DFT results

crystal	symmetry	system	functional	remark	result
aqueous-phase Si-H cleavage reaction between HF and the Si(GeH$_{3}$)(SiH$_{3}$)$_{2}$-H cluster representing SiGe	-	associative pathway, 3 additional explicit waters, etchant concentration 1 mol/L	LC-ωPBE-D3(BJ)/SMD//B3LYP-D4	this method missed its lab check; the change with temperature is unreliable	log10 of the Eyring rate per bond in s⁻¹ (80 °C, 1 mol/L of etchant) -2.1
bond cleavage in isolated GeH(CF$_{3}$)⁻ giving GeH⁻ + CF$_{3}$	-	-	ωB97M-V//ωB97X-D3(BJ)	not checked against measurements	dissociation energy at 0 K 3.35 eV
solid Ni(C5H5)2	-	molecular crystal, space group P21/c, 2 formula units per primitive cell, an ordered model of a disordered crystal	rev-vdW-DF2	this method missed its lab check on differences between like compounds	change in zero-point energy on sublimation -3.8 kJ/mol
hydroxylated (101) face of α-cristobalite (SiO$_{2}$) bearing 4.9 Q³ silanols per nm²	-	etch step (*O)2SnF2 + H2O(g) → (*O)SnF2(OH) + *OH (H2O breaking the Sn-O back bond; once the site has reacted with 1 HF; Sn in place of the reacting Si atom; the site also has a dative bond to *OH), periodic slab with a lateral area of 1.63 nm²	rev-vdW-DF2//r²SCAN+rVV10	not checked against measurements; other bonds change too	reaction energy (from the separated reactants to the product, at the best site found) -0.48 eV
Al(CH$_{2}$CHCH$_{2}$)I$_{2}$ adsorbed on the Al/Ir termination of IrAl(110)	-	-	r²SCAN+rVV10//rev-vdW-DF2	the same calculation in rev-vdW-DF2 missed its lab check on binding energies	harmonic free energy of adsorption at 10 Pa (200 °C) -2.63 eV; harmonic free energy of adsorption at 10 Pa (300 °C) -2.31 eV; harmonic free energy of adsorption at 10 Pa (400 °C) -2.00 eV
amorphous InGaZnO$_{4}$ generated with a cooling rate of 3 K/ps	-	O atom (bonded to 3 In and 1 Zn; 3.22 Å from the defect) at interstitial H (charge +1; as a hydroxyl; nearest metals Ga at 2.5 Å, Ga at 2.5 Å, In at 2.7 Å, In at 2.7 Å and In at 3.0 Å)	LAK on r²SCAN geometries	such values missed their lab check; a learned potential made the glass; the sign means little, as η is near 1	quadrupole coupling C_Q of ¹⁷O 2.42 MHz
single Cu adatom on the Ru_0.75Sb_0.25 top layer of Ru(0001)	-	-	DFT-PBEsol	the added element's arrangement is assumed	distance to the nearest Ru atom (at the easiest hop's saddle) 2.35 Å; height above the clean surface's outermost atom (at the easiest hop's saddle) 1.68 Å; Bader charge (at the easiest hop's saddle) 0.04 e; magnitude of its Hirshfeld spin moment (at the easiest hop's saddle) 0.00 μB
Rh(CH$_{2}$CHCH$_{2}$)(CH$_{2}$CHCH)* → Rh(CH$_{2}$CHCH$_{2}$)* + CH$_{2}$CHCH* on Rh(111)	-	-	optB88-vdW//rev-vdW-DF2	the same calculation in rev-vdW-DF2 missed its lab check; the saddle has no imaginary mode on a rigid slab	activation barrier from the adsorbed reactant 0.43 eV
oxidation of the Si-Si bond in the SiGe cluster model SiH(GeH$_{3}$)$_{2}$-SiH$_{3}$ by aqueous H$_{2}$O$_{2}$	-	microsolvated by 3 additional waters, 1 mol/L etchant, concerted oxidation	ωB97M-V/C-PCM//B3LYP-D4	this method missed its lab check; the change with temperature is unreliable	log10 of the Eyring rate per bond in s⁻¹ (80 °C, 1 mol/L of etchant) -10.4
TiN(111) with a complete O monolayer at the would-be N positions and 1/3 ML of H bound to O	-	O atom (bonded to Ru) of intact adsorbed RuO4, coverage 1.08 × 10¹⁴ cm⁻²	r²SCAN+rVV10	an idealized termination; partly dissociated, with a bond stretched by over 18%; a bond of the surface opens	bond length O-Ru 1.64 Å; height above the adsorbate-free surface's top heavy atom 5.0 Å
Ta	Im$\bar{3}$m	ruthenium substitutional	PBEsol on r²SCAN geometries	not checked against measurements	solution energy (against bulk Ru) -1.05 eV
hexafluoroacetylacetone (enol) adsorbed on hydroxylated α-Al2O3(0001), with 15.3 bridging OH per nm²	-	coverage 0.73 per nm², reacted: split into C5HO2F6 (unbound) and H (on O), 1 O-H bond opened	HSE06-D3//r²SCAN+rVV10	not checked against measurements; other products may be lower	reactive adsorption energy from the gas (negative if exothermic) -1.19 eV
P at an Ta site in a-TaN	-	mean of the per-site values	DFT-r2SCAN	not checked against measurements; a learned potential made the glass; some hops don't start from their lowest state; sites were chosen for an easy hop of the host's atom	barrier to hop into a neighbouring Ta vacancy 0.67 eV
Cu	-	lattice vacancy	RPBE	the same calculation in PBEsol missed its lab check	isotropic principal value of the elastic dipole (positive if it expands the crystal) -3.0 eV
surface reaction cyclo[CH(O)CHCH$_{2}$CH$_{2}$CHCH](ads) → cyclo[CH(O)CHCH$_{2}$CHCHCH](ads) + H(ads) on Ir(211)	-	-	rev-vdW-DF2	this method missed its lab check	activation barrier from the adsorbed reactant 0.24 eV
wurtzite AlN	P63mc	P on Al's site, charge -3, spin 1/2, about C1 symmetry, nucleus: Al with 4 N at 1.86 to 1.96 Å and 1 P at 2.43 Å, 2.43 Å from the atom with the most spin	PBEsol on HSE06 geometries	this charge is never the stable one	quadrupole coupling eQVzz/h of ²⁷Al -5.12 MHz; net spin on the atom (in its Voronoi cell) 0.076 electrons